First-principles data

According to r2SCAN, PdAu (R$\bar{3}$m, #166) has a length of lattice vector a of 2.855 Å, a c-axis lattice parameter of 13.80 Å, a calculated density of 15.51 g/cm3 and an average nearest-neighbour interatomic distance of 2.830 Å.